Computed values

* (101) surface of α-cristobalite SiO2 with 4.9 Q³ silanols/nm², band of the Hf-O stretch of OH bonded to Hf and Zr (one mode per cell) at the reacting site after the step Zr-O-H* + HfCl4 → Zr-O-HfCl3* + HCl (earlier: ZrCl4 binds at O-H and loses Cl as HCl, then H2O replaces the grafted group's Cl with OH, releasing HCl (three times)), 1.6 nm² cell: r2SCAN+rVV10 (remark: such values missed their lab check in r2SCAN+rVV10; the product may have lower forms; less sure, as it couples to atoms that were held) harmonic wavenumber 396 cm-1, harmonic vibrational frequency upon H-to-D isotopic substitution 373 cm-1